First-principles data

HSE06 gives Li₃Fe₂HP₄O₁₄ [P-1] a calculated lowest direct bandgap of 4.38 eV.

r2SCAN shifted to the HSE06 gap gives LaNbO₃(TeO₃) [P-1] a photon energy hν at the 1 per micron onset of direct absorption of 4.92 eV, a calculated absorption onset relative to the band gap of 0.08 eV, a photon energy hν at the 10 per micron onset of direct absorption of 5.32 eV, a direct optical absorption coefficient α at λ = 589 nm of 0.00 per μm and a photovoltaic efficiency limit of a 0.5 μm film from direct optical transitions of 0.0 %.

r2SCAN predicts that PdAsS [Pmn2₁] has an average interband ε₂ between 800 and 2500 nm of 20.

r2SCAN predicts that the strontium platinum bismuth antimonide Sr₂Pt₄BiSb₃ [P-4m2] has a density of states at the Fermi level with spin-orbit coupling of 0.39 per eV per atom.

r2SCAN+rVV10 gives Tl₂CeBr₂Cl₄ [C2/m] a V/N of 31.0 Å³ per atom.

r2SCAN predicts that intermetallic La₃Mg₃PtIn₂ [P-62m] has a ρλ figure of merit along the worst transport axis of 25.0 ×10⁻¹⁶ Ω m².

r2SCAN+rVV10 predicts that Th4GeTe4 [C2/m] has a real permittivity ε′ at 633 nm of 5.8 and a dielectric loss factor ε″ at 633 nm wavelength of 4.0.

r2SCAN+rVV10 predicts that the cadmium antimonide CdSb₂ [Pna2₁] has a bulk modulus K of 40 GPa.